Calculated properties

r2SCAN run on Cu2PdGeO5 (Cmc21) finished: density ρ = 6.75 g/cc, ΔE vs. competing phases = 51 meV per atom, atomization energy per atom = 4.37 eV atom⁻¹, total DOS at the Fermi energy = 0.06 per eV per atom
r2SCAN run on CaCdVO3Te (P21/m) finished: density ρ = 4.52 g/cc, ΔE vs. competing phases = 105 meV per atom, atomization energy per atom = 4.88 eV atom⁻¹
r2SCAN+U run on CdGe5Mo2O12 (P312) finished: maximum local magnetic moment = 1.67 μ_B, net magnetization = 0.00 T, ferromagnetic stabilization energy relative to the lowest competing magnetic order = -423.9 meV per magnetic atom
r2SCAN+rVV10 run on LiMgVO4 (Cmcm) finished: density ρ = 3.27 g/cc, ΔE vs. competing phases = -5 meV per atom, atomization energy per atom = 5.59 eV atom⁻¹
HSE06 run on MnAl2VS5 (P2/m) finished: theoretical E_g (direct) = 2.01 eV
r2SCAN+rVV10 run on MgCN2 (I-42d) finished: ΔE vs. competing phases = 113 meV per atom
r2SCAN run on Ga2SiN3 (Imm2) finished: net magnetic moment μ = 0.00 μB/atom
r2SCAN run on chromium molybdenum oxide CrMoO3 (R3c) finished: net magnetic moment μ = 0.00 μB/atom